| crystal | space group | system | experimental value | theory | remark | result |
|---|---|---|---|---|---|---|
| CdHgTe2 | R3m | (11-20) surface, 9.2 Å film | - | r²SCAN | - | ionization potential (IP) 5.28 eV |
| RuGeO4(010) slab | Cmmm | 9.5 Å slab | - | r²SCAN | - | mean density of states in a window of roughly ±0.2 eV centred on EF 0.544 states/eV per atom |
| SrRuO3 (strontium ruthenium oxide) | Imma | - | SrRuO3 (perovskite, Pnma): ordered moment 1.4 μB (for Ru, neutron diffraction) | LDA | - | mean density of states in a window of roughly ±0.4 eV centred on EF 0.666 states/eV per atom; spin polarization ratio near the Fermi energy -9.74 %; maximum local spin moment 0.898 Bohr magnetons |
| MgCdSTe(11-20) slab | P3m1 | 4.3 Å slab | - | GGA-PBEsol | - | EA 3.44 eV |
| HfTiBr5Cl3 | P1 | - | - | PET-MAD-S 1.6+D3(BJ) (machine-learned potential) | - | volume per atom 29.2 A^3/atom |
| Y2ScNbO7 (yttrium scandium niobium oxide) | Cm | (010) face, 4.8 Å slab | - | GGA-PBE | - | average nearest-neighbour interatomic distance 1.949 Å; slab thickness between the outermost nuclei 3.380 Å; closest atom–atom distance 1.814 Å |
| Mg6S4SeTe | P3m1 | P substituting for S (site 2 of 4), 1 in 16 | - | GGA-PBE | doubtful | net spin magnetization integrated over the cell 0.471 Bohr magnetons; maximum local spin moment 0.061 Bohr magnetons |
| TaWSe4 (tantalum tungsten selenide) | C2/m | - | - | LDA | doubtful: it includes the strain energy of another functional's geometry | formation energy -0.66 eV atom⁻¹ |
| vacancy-ordered double perovskite Cs2TeCl6 | Fm-3m | (111) surface, 18.7 Å film | - | GGA-PBEsol | - | ionization potential (IP) 6.15 eV |
| ZnS | - | (10-10) film, about 13 Å thick, with Te for the outermost S | - | GGA-PBE | - | average nearest-neighbour interatomic distance 2.370 Å; thickness between the outermost atoms 12.47 Å; nearest-neighbour distance from a substitution site to the rest of the slab 2.517 Å |
| Cu2Sb (copper antimonide) | P4/nmm | (001) face, 12.3 Å slab | - | GGA-PBE | - | surface energy σ 0.45 J/m^2 |
| CoTi intermetallic | Pm-3m | (110) face, 8.3 Å slab | - | GGA-PBEsol | - | work function φ 4.16 eV |
| La3PTe2(110) slab | I4/mmm | 9.5 Å slab | - | r²SCAN | - | work function φ 2.82 eV |
| WNbVMoO10 | Pmm2 | - | - | GGA-PBEsol | - | formation energy -2.27 eV atom⁻¹ |
| Zr2AlC MAX phase | - | neutral zirconium vacancy defect, 32 atoms/cell | - | r²SCAN | - | mean density of states in a window of roughly ±0.4 eV centred on EF 0.477 states/eV per atom |
| Ge2Si3 | C2/m | Mg substituting for Si (site 2 of 3), 1 in 18 | - | GGA-PBE | - | a-axis length 13.20 Å; cell length b 3.959 Å; c-axis lattice parameter 9.765 Å; average distance from the dopant site to its 4 nearest neighbors 2.582 Å; change in average atomic volume 2.001 % |
| ordered Ge0.5Si0.5O2(001) slab | P21/c | 7.0 Å slab | - | GGA-PBEsol | - | average nearest-neighbour interatomic distance 1.704 Å; slab thickness between the outermost nuclei 6.532 Å; closest atom–atom distance 1.630 Å |
| Ba5P4 (barium phosphide) | Pnma | - | - | GGA-PBEsol | - | calculated VBM–CBM gap 0.83 eV |
| ordered LiMg0.5Cd0.5 | Fm-3m | - | - | PET-MAD-S 1.6 (machine-learned potential) | - | volume per atom 18.2 A^3/atom |
| ordered In0.5Ga0.5As | Pm | neutral gallium vacancy defect (site 4 of 4), 32-atom host supercell, chemical potentials taken from the elemental phases | - | LDA | doubtful: it includes the strain energy of another functional's geometry | defect formation energy 3.24 eV |
| SrEuGe4 (strontium europium germanide) | I-4m2 | - | - | r²SCAN | doubtful: it includes the strain energy of another functional's geometry | formation energy -0.57 eV atom⁻¹ |
| In3AlP3Sb | R3m | neutral aluminum vacancy defect, 32 atoms/cell | - | r²SCAN | doubtful: the moment doesn't fit the electron count, so bands are partly filled on this k-mesh | net spin magnetization integrated over the cell 1.46 Bohr magnetons; maximum local spin moment 0.282 Bohr magnetons |
| NbMo3As4 | Pm | neutral Mo vacancy (site 3 of 3), under -1% of biaxial strain in the (001) plane (on the ordered crystal's own axes), 32-atom cell | - | PW91 | - | mean density of states in a window of roughly ±0.4 eV centred on EF 0.543 states/eV per atom |
| Mg2AgZn intermetallic | Fm-3m | (110) face, 9.4 Å slab | - | r²SCAN | - | work function φ 4.05 eV |